DFT results

With r2SCAN+rVV10 shifted to the HSE06 gap, we obtain for C10H11CrNO2 (No. 11) an index of refraction along b at a wavelength of 589 nm of 1.84, a RI at 589 nm (vibration direction 21° from a) of 1.86 and a refractive index (589 nm, 27° from c) of 1.99.